First-principles data

Q: What does OFR2 give for tetragonal Tl₂ZnCl₂ (I4/mmm, No. 139)?
A: The formation energy per atom is -0.54 eV per atom.

Q: What does HSE06 give for rhombohedral Sc₄HgAs₄S (R3m, No. 160)?
A: The average volume per atom is 28.0 Å^3/atom.

Task: estimate the TM result for Zr6AuGa (Pm-3).
Answer: formation energy per atom -0.36 eV per atom

Task: estimate the DSH result for tetragonal InLuOSe₂ (P4/nmm, No. 129).
Answer: theoretical lowest direct bandgap 1.635 eV